Simulation summary

* tetragonal strontium titanate, interstitial hydrogen (Hᵢ), charge +1, C1 symmetry, nearly C2v: RPBE at r2SCAN's lattice (remark: the perfect host has unstable modes in r2SCAN) bond length H-O (at the defect) 0.977 Å, distance H···O (to the nearest acceptor that the defect's H faces) 2.022 Å